DFT results

Formula, System, Theory, Remark, Average net charge of the interlayer's chlorine atoms from Bader partitioning [e], Shortest chlorine-copper distance [angstrom]
face-centred cubic Cu(001) / Cl / face-centred cubic Cu(001) stack with Cl at 7 × 10¹⁴ cm⁻², "bottom-up layer sequence, 0° between close-packed rows", r2SCAN meta-GGA, an idealized interface, -0.61, 2.43